Simulation summary

Task: estimate the r2SCAN meta-GGA result for rhombohedral LaSbSc2O6 [R32] (12 GPa).
Answer: V/N 12.3 Å³ per atom

Q: What does SevenNet-l3i5+D3(BJ) (machine-learned potential) give for Sc4AlN5 [I4/mmm]?
A: The V/N is 10.7 Å³ per atom.